Li4MnU3Se8 [R-3m] was studied in r2SCAN, where its transport spin polarization equals 100 %. tetragonal CuNiIO6 [P42nm] was studied in r2SCAN, where its transport spin polarization equals 100 %.